According to DFT (r2SCAN), RuPtCuAl3 in I4/mmm, #139 (remark: doubtful: the cell and its end members may not have kept one structure) has an enthalpy of mixing ΔH_mix from the P4/mmm end members Ru2CuAl3 and Pt2CuAl3 of -43.23 meV per atom. According to HISS, Ru3PtCu2Al6 in I4mm, #107 (remark: doubtful: the cell and its end members may not have kept one structure) has an enthalpy of mixing ΔH_mix from the P4/mmm end members Ru2CuAl3 and Pt2CuAl3 of -30.96 meV per atom.